Calculated properties

r²SCAN on r²SCAN+rVV10 geometries gives intact adsorbed MgCp2 on dried amorphous SiO2, with strained, exposed Si and 1.4 free OH per nm² (coverage 0.69 per nm²) (remark: one small patch, and a learned potential made the glass; the surface is metastable, as it has a lower form; partly dissociated, with a bond stretched by over 18%; at best metastable, as a reacted form is lower) a shift of the vacuum level by the adsorbate (relative to the adsorbate-free surface) of -0.85 eV. r2SCAN predicts that wurtzite Al0.75Sc0.25N with Zn on 2.08% of the cation sites and Zr on 2.08% of the cation sites (stress-free, one quasi-random Al34Sc12ZrZnN48 cell, uniform polarization reversal through the layered hexagonal structure) (remark: not checked against measurements) has a switching barrier of 124.8 meV per formula unit, an energy of the reversed state relative to the start, with the dopants left in place of 6.6 meV per formula unit and a spontaneous polarization (half the charge switched along c) of 115.8 μC/cm². RPBE gives Mo grain-boundary diffusion in fcc Rh along the Σ5 (310)[001] symmetric tilt boundary (remark: the same calculation in r2SCAN missed its lab check) a migration barrier of the Mo interstitial or interstitialcy (along [001]) of 0.39 eV and a migration barrier of the Mo interstitial or interstitialcy (along [1-30]) of 0.57 eV. HSE06 on r²SCAN geometries predicts that Zn interstitial in a-SiOCN with 11% H (charge state +1, EF at midgap, averaged over the lowest-energy site of each cell) (remark: not checked against measurements; the glass is a bond-switching model) has a solution energy (against a free Zn atom) of 0.93 eV. RPBE-D3//r²SCAN+rVV10 predicts that N2 adsorbed on bare InP(110) (coverage 0.68 per nm², intact) (remark: the same calculation in r2SCAN+rVV10 missed its lab check) has an adsorption energy (negative if bound) of -0.12 eV. r²SCAN+rVV10 predicts that a single Cr adatom on the Al(110) surface has a distance to the nearest Al atom (at the easiest hop's saddle) of 2.53 Å, a height above the clean surface's outermost atom (at the easiest hop's saddle) of 1.11 Å, a Bader charge (at the easiest hop's saddle) of -0.07 e and a magnitude of its Hirshfeld spin moment (at the easiest hop's saddle) of 4.12 μB. harmonic transition-state theory on optB88-vdW//rev-vdW-DF2 predicts that ZrI2_ads + H_ads → ZrI_ads + HI_ads on the Al-terminated D023-ZrAl3(110) surface (remark: the same calculation in rev-vdW-DF2 missed its lab check on barriers; the path's real top is probably higher; only an estimate, as no saddle converged) has a log10 of the forward rate constant in s⁻¹ (200 °C, per site at unit coverages) of -7.4, a log10 of the forward rate constant in s⁻¹ (300 °C, per site at unit coverages) of -3.7, a log10 of the forward rate constant in s⁻¹ (400 °C, per site at unit coverages) of -1.0 and a log10 of the backward rate constant in s⁻¹ (300 °C, per site at unit coverages) of 13.1. RPBE predicts that the Co-Al compound CoAl in Pm-3m, cubic ([221] tensile deformation with full transverse and shear relaxation) (remark: past the first instability in r2SCAN) has a true tensile stress (at 17.5% tensile strain) of 26.0 GPa, a true tensile stress (at 20% tensile strain) of 26.5 GPa, a true tensile stress (at 22.5% tensile strain) of 26.7 GPa, a true tensile stress (at 25% tensile strain) of 26.6 GPa, a true tensile stress (at 27.5% tensile strain) of 26.3 GPa and a true tensile stress (at 30% tensile strain) of 25.6 GPa. PBEsol on r²SCAN geometries predicts that an extra Sn atom in amorphous LaAlO3 (mean over cells' lowest sites) (remark: not checked against measurements; a learned potential made the glass) has a transition level above valence band (+4/+2) of 1.32 eV, a transition level above valence band (+2/+1) of 2.57 eV and a transition level above valence band (+1/0) of 2.58 eV. HSE06 gives Ba on Al's site in Al7BN8 in Cm (an ordered alloy, on the 4b site with 4 N neighbours at a mean 1.90 Å) a distance from the Ba atom to its nearest neighbour, N (charge +3) of 2.41 Å, a displacement of the Ba atom from the lattice site (charge +3) of 0.83 Å, a distance from the Ba atom to its nearest neighbour, N (charge +2) of 2.41 Å, a displacement of the Ba atom from the lattice site (charge +2) of 0.81 Å, a distance from the Ba atom to its nearest neighbour, N (charge 0) of 2.33 Å and a displacement of the Ba atom from the lattice site (charge 0) of 0.26 Å. r2SCAN predicts that an O atom (bonded to 1 In and 2 Ga; 2.49 Å from the defect) at an O vacancy (charge +2; the missing O was bonded to 2 In and 2 Ga; nearest metals Ga at 2.3 Å, In at 2.3 Å, Ga at 2.4 Å, In at 2.6 Å and Ga at 3.4 Å) in a-InGaO (In:Ga = 3:1) (remark: not checked against measurements; a learned potential made the glass; includes a lasting rearrangement of the glass; without the cell's charged background, about 0.2 eV higher per unit of positive charge; with the core hole its sign may differ) has an initial-state O 1s binding-energy shift (relative to its element's mean in the defect-free film) of 0.62 eV and an initial-state O 1s binding-energy shift (relative to the same atom without the defect) of 0.47 eV. binary-encounter-Bethe (BEB) theory on Hartree-Fock orbitals with an ωB97M-V threshold predicts that gaseous AsMe2Ph (name: dimethyl(phenyl)arsine) (remark: not checked against measurements) has an electron-impact ionization rate coefficient (Maxwellian electrons, kT = 2 eV) of 9.5e-16 m³/s and an electron-impact ionization rate coefficient (Maxwellian electrons, kT = 3 eV) of 6.3e-15 m³/s. DLPNO-CCSD(T)/CBS//B3LYP-D4 plus ωB97M-V/SMD solvation gives the aqueous cleavage of the B-O bond of [BF3-OH]⁻ by HF with H3O⁺ (direct reaction with 1 M pre-associated etchant without forming an adduct, 3 extra explicit solvent waters) (remark: this method missed its lab check) a Gibbs energy of the reactant complex relative to the separated reactants (25 °C) of -10.2 kJ/mol. PBEsol on r²SCAN+rVV10 geometries gives a shorted capacitor of polar (Pca21) ZrO2 (001) between W(110) electrodes (8 cation planes thick, bcc W strained to fit the film, abrupt single-domain model, polarization counted from cubic fluorite, with 1 O removed for each outermost cation at its top interface, polarized toward the top interface) (remark: not checked against measurements) a shift of the top interface's electron barrier from the stoichiometric interface's of -1.25 eV. r²SCAN+rVV10 gives a Cl atom (in ClF2; bonded to 2 F, and to O of the surface) of reacted ClF3 (split into ClF2 (on Hf and O) and F (on Hf)) on hydroxylated monoclinic HfO2(001), with 7.6 bridging OH per nm² (coverage 0.95 per nm²) (remark: other products may be lower) a shortest bond length Cl-F of 1.68 Å, a longest bond length Cl-F of 1.96 Å, a bond length Cl-O (to the surface) of 1.59 Å and a height above the adsorbate-free surface's top heavy atom of 1.4 Å. DD-RSH-CAM predicts that the point defect Pt_i in luzonite-type Ga0.75Al0.25As (chemically ordered alloy) (remark: a lower state may be missing; this method missed its lab check) has a highest stable charge of 1 e and a lowest stable charge of 0.00 e. optB88-vdW//rev-vdW-DF2 predicts that the reaction CpH* → (Cp)* + H* on Ni-terminated δ-Ni2Si(100) (axes b < a < c) precovered with 15.3 Si per nm² (slab cell with a surface area of 1.05 nm²) (remark: the same calculation in rev-vdW-DF2 missed its lab check on clean surfaces' barriers; the surface itself rearranges) has a reverse activation barrier from the separately adsorbed products of 1.26 eV. HSE06 predicts that Al on Si's site next to vanadium (V, which isn't a vacancy) on Si's site in 4H-SiC in P63mc (in its lowest form at each charge) (remark: not checked against measurements) has a transition level above valence band (0/-1) of 1.55 eV, a pressure coefficient of the transition level's height above the valence band (0/-1) of 14 meV/GPa and a pressure coefficient of the transition level's depth below the conduction band (0/-1) of -11 meV/GPa. r²SCAN-D4/SMD//B3LYP-D4 predicts that HBr attack on an Al(OH)2(H2O)-AsH2 cluster representing AlAs with Al–As bond rupture in aqueous medium (direct reaction with 1 M pre-associated etchant without forming an adduct, 3 extra explicit solvent waters) (remark: this method missed its lab check; the metal has fewer neighbors than in many solids, so may react far more easily than its film; the metal may hold too few waters; ωB97M-V's barriers on metals are below measured ones) has a Gibbs energy barrier at 25 °C (largest rise from the reactants or any minimum reached first) of 40.1 kJ/mol and a log10 of the Eyring rate per bond in s⁻¹ (25 °C, 1 mol/L of preassociated etchant) of 5.8. ωB97M-V/C-PCM//B3LYP-D4 gives the aqueous Ti(OH)F2-OTi(OH)3 + HF + H3O⁺ reaction (Ti–O cleavage, TiO2 cluster model) (pathway with the new ligand coordinating to the metal first, 3 additional explicit waters, preformed etchant complex at 1 mol/L) (remark: this method missed its lab check; includes the metal's uptake of water; the metal may hold too few waters; forms with a further bridge, which can be much lower, were left out) a Gibbs energy of the product complex relative to the separated reactants (25 °C) of -82.1 kJ/mol. RPBE ΔSCF on r²SCAN+rVV10 geometries predicts that a Cl atom (in Cl2OW; bonded to W, and to Si and Co of the surface) of reacted WOCl4 (split into Cl2OW (on Co and Si), Cl (on Si) and Cl (on Co and Si)) on uncovered (111) face of CoSi2 with a terminal silicon–cobalt–silicon trilayer (surface coverage 0.91 nm⁻²) (remark: its lab check passed, but had no case like this; other products may be lower) has a core-level Cl 2p3/2 binding energy (from the Fermi level, calibrated to one measured line) of 199.16 eV. HSE06 on r²SCAN geometries gives an O atom (bonded to 2 In and 1 Ga; 3.17 Å from the defect) at interstitial H (charge -1; as H on metal; nearest metals Ga at 1.9 Å, Ga at 2.0 Å, In at 2.0 Å, Zn at 2.6 Å and In at 3.3 Å) in amorphous indium gallium zinc oxide with an atomic ratio of In:Ga:Zn = 2:3:1 (remark: such values missed their lab check; a learned potential made the glass; usually not the lowest form at this charge) a quadrupole coupling C_Q of ¹⁷O of 5.55 MHz. PBE0-D3(BJ)//ωB97X-D3(BJ) predicts that the gas-phase abstraction W((CH3)3CN)2(N(CH3)2)2 + OH → W((CH3)3CN)2(CH3NCH2)(N(CH3)2) + H2O (remark: the same calculation in ωB97M-V missed its lab check on transition metals' reaction enthalpies) has a reaction enthalpy at 298 K of -117.4 kJ/mol. rev-vdW-DF2//r²SCAN+rVV10 predicts that the etch step (*Ge)3GeH + I(g) → (*Ge)3Ge• + HI(g) (I• taking H) on Ge(111) with a monolayer of H (one on each outermost Ge atom) (A_cell = 1.25 nm²) (remark: not checked against measurements; without the halogen atom's spin-orbit coupling) has an adsorption energy before reaction (negative if bound) of -0.78 eV and a reaction energy (from the separated reactants to the separated products) of -0.36 eV. HSE06 predicts that the point defect Rh_Hf in ordered Hf0.5Zr0.5O2 in P2_1, monoclinic (chemically ordered alloy) (remark: less sure for a partly filled d or f shell; an unsure finite-size correction; the host's gap may be too narrow) has a transition level above valence band (-3/-5) of 4.84 eV and a transition level below conduction band (-3/-5) of 0.90 eV. r2SCAN predicts that the point defect Pd_Zn in ordered ZnSe0.25S0.75 in P-43m, cubic (chemically ordered alloy) has a distance from the Pd atom to its nearest neighbour, S (charge 0) of 2.39 Å, a displacement of the Pd atom from the lattice site (charge 0) of 0.26 Å, a distance from the Pd atom to its nearest neighbour, S (charge -1) of 2.35 Å, a displacement of the Pd atom from the lattice site (charge -1) of 0.40 Å, a distance from the Pd atom to its nearest neighbour, S (charge -2) of 2.39 Å and a displacement of the Pd atom from the lattice site (charge -2) of 0.86 Å. r²SCAN molecular dynamics predicts that the recoil ejection of GaF from the surface of initially bare amorphous InGaZnO4, with O replaced by 2 F at 3.4 per nm² (kick along the outward normal to the group GaF as a whole with ligands that it shared with its neighbours, which has 2 Ga-O, 2 Ga-F and 1 F-Zn bonds to the surface and whose Ga lies 1.52 Å below the highest atom, 1.16 nm² cell at 0 K, one trajectory after a recoil of 14.89 eV) (remark: a learned potential made the glass) has a gain in potential energy (at 130.69 fs) of 8.08 eV. HSE06 gives H_i-P_Te in cubic CdTe (energetically preferred configuration in each charge state) (remark: not checked against measurements) a lowest principal value of the elastic dipole (positive if it expands the crystal) (charge 0) of -1.4 eV, a middle principal value of the elastic dipole (positive if it expands the crystal) (charge 0) of -1.4 eV and a highest principal value of the elastic dipole (positive if it expands the crystal) (charge 0) of 0.4 eV. a mean-field microkinetic model on optB88-vdW//rev-vdW-DF2 (worse than guessing on published processes) gives thermal ALD of RuSi on Ru/Si-terminated CsCl-type RuSi(110) from Ru(Me-amd)2(CO)2, then SiH3CH3 (doses: 10 Pa for 2 s then 100 Pa for 10 s, with 5 s purges, Me-amd: N,N'-dimethylacetamidinate) (remark: this model missed its lab check; growth from the precursor alone may be false; the model has no sink for the precursor's carbon, so any that stays limits growth; saturation is unsure, as dense layers rebuild the surface; no growth of RuSi, with solid C favoured; that may be false, as this functional puts deposition too far uphill) a net Si growth per cycle (100 °C) of 0.011 atoms/nm². r2SCAN predicts that the recoil ejection of AlF from the surface of fluorinated α-Al2O3(0001), with 15.3 bridging F per nm², then modified (O replaced by 2 F: 2.2 per nm²) (kick along the outward normal to the group AlF as a whole, which has 4 Al-F bonds to the surface and whose Al lies 1.34 Å below the highest atom, 1.37 nm² cell at 0 K) (remark: not checked against measurements) has a frozen-atom removal energy (to take neutral AlF far away with every atom frozen) of 13.53 eV. HISS gives V_Ga-Ca_Ga in β-Ga2O3 in C2/m, monoclinic (4-fold O-coordinated Ga site (mean distance 1.84 Å) and 6-fold O-coordinated Ga site (mean distance 2.00 Å), total magnetic moment 1 μB for q = -1 and 0 μB for q = -2) (remark: one charge is never the lowest (negative U); the host also self-traps holes; such barriers missed their lab check, and real ones can be far lower) a Marcus capture barrier (hole capture at charge -2) of 0.23 eV. r²SCAN+rVV10 predicts that the initially clean (100) surface of NbN after 2.6 N per nm² have each been replaced by 3 Cl (0.78 nm² slab cell) has a mean Bader charge before the modification (surface Nb bonded to 1 Cl of the added atoms) of 1.81 e, a mean Bader charge after the modification (surface Nb bonded to 1 Cl of the added atoms) of 1.76 e, a mean length of the intact back bonds to N before the modification (surface Nb bonded to 1 Cl of the added atoms) of 2.183 Å and a mean length of the intact back bonds to N after the modification (surface Nb bonded to 1 Cl of the added atoms) of 2.185 Å.